- amorphous SiO2 with 4.1 OH per nm², gain peak (mostly the O-H stretch of hydrogen-bonded OH bonded to Si; the higher in wavenumber of 2 such) in the infrared difference spectrum (after less before, reacting groups only, field normal to the surface, 20 cm-1 line width) of the step O-H* + SiMe3(OEt) → O-SiMe2(OEt)* + CH4, 1.5 nm² cell: r²SCAN+rVV10 (remark: not checked against measurements; one small patch, and a learned potential made the glass; the product may have lower forms) infrared intensity gained (per cell, as that of one line of the same height) 12 km/mol